First-principles data

Crystal & System & Method & Remark & Result \\
\hline
(011̄2) InF₃ surface & ligand transfer F* + AlCl2(CH3) → Cl* + AlFCl(CH3), which hands Cl to a top In atom (originally bonded to 6 F), lateral cell area of 1.17 nm² & rev-vdW-DF2//r²SCAN+rVV10 & r2SCAN+rVV10 missed its lab check on barriers; no saddle was found; the barrier from the intact adsorbed state is unknown; the path is probably at a poor site & largest cumulative energy rise from any state to a later one on the reaction and desorption pathway 1.19 eV \\
hydroxylated Al₂O₃(0001) of the α phase, with 15.3 bridging OH groups per nm² & reaction O-H* + O-Al(acac)2* → (O)2Al(acac)* + Hacac (later ligand exchange; following O-H* + Al(acac)3 → O-Al(acac)2* + Hacac; the grafted Al is bonded to one O and two OH of the surface), periodic cell with a 1.37 nm² cross section & HSE06-D3(BJ)//r²SCAN+rVV10 & r2SCAN+rVV10 missed its lab check on barriers; the path ends above the lowest product, and the step's own rise may be far lower & overall barrier Eb (biggest climb from any state to a downstream state, up to and including desorption) 1.83 eV \\
HfF₄ (amorphous) & ligand transfer F* + Al(CH3)3 → CH3* + AlF(CH3)2, which hands CH3 to a top Hf atom (originally bonded to 6 F), lateral cell area of 1.39 nm² & rev-vdW-DF2//r²SCAN+rVV10 & r2SCAN+rVV10 missed its lab check on barriers; a higher saddle may lie on the way; a lower path may exist; a more strongly bound state lies off this path; one site of one small amorphous model & largest cumulative energy rise from any state to a later one on the reaction and desorption pathway 1.49 eV \\
hydroxylated wurtzite ZnO(0001) (5.6 bridging OH nm⁻²) & reaction OH* + tBuOH → OtBu* + H2O (surface group's replacement), 1.08 nm² slab cell & ωB97M-V//r²SCAN+rVV10 & not checked against measurements; no saddle was found; the barrier from the intact adsorbed state is unknown; the polar slab has an unscreened field; the product isn't quite the equation's & max(Ej − Ei) over all states i and later states j of the reaction path, including the desorbed state 1.29 eV \\
pristine TiO₂-terminated (001) facet of SrTiO₃ in its tetragonal phase & etch step *OH + *OH → *O + H2O(g) (H2O forming from OH and a neighbouring OH; once the site has reacted with 2 HCl), lateral cell area of 1.21 nm² & ωB97M-V//r²SCAN+rVV10 & not checked against measurements; a better way to the gas may need less; the initial surface may have a lower form & largest cumulative energy rise from any state to a later one on the reaction and desorption pathway 2.13 eV \\
surface-fluorinated bixbyite Y₂O₃(111) (F coverage: 3.1 atoms/nm²) & ligand transfer F* + TiCl4 → Cl* + TiFCl3, which hands Cl to a top Y atom (originally bonded to 3 O and 3 F), lateral cell area of 1.94 nm² & r²SCAN+rVV10 & this method missed its lab check on barriers; the ligand ends on another atom; the products lie above the transition state; the reagent may bind far more strongly at the surface's O; the saddle covers only part of the step & largest cumulative energy rise from any state to a later one on the reaction and desorption pathway 1.98 eV \\
OH-functionalized amorphous InGaZnO₄ (6.9 groups/nm²) & reaction O-H* + Zr(NMe2)4 → O-Zr(NMe2)3* + HNMe2 (first ligand exchange), periodic cell with a 1.16 nm² cross section & rev-vdW-DF2//r²SCAN+rVV10 & r2SCAN+rVV10 missed its lab check on barriers; no saddle was found; one patch of a glass that a learned potential made; the barrier from the intact adsorbed state is unknown; the path ends above the lowest product, and the step's own rise may be far lower & overall barrier Eb (biggest climb from any state to a downstream state, up to and including desorption) 1.01 eV \\
inward diffusion of Si at the Al/Ru-terminated RuAl(110) surface & 1.3 Si atoms/nm², from its most stable site on the surface to that 2.15 to 4.3 Å deep & r²SCAN+rVV10 on rescaled rev-vdW-DF2 geometries & not checked against measurements; the slab may have a lower magnetic state; the saddle leads to a state with a displaced host atom & overall activation barrier Ea (not ZPE-corrected) 5.15 eV \\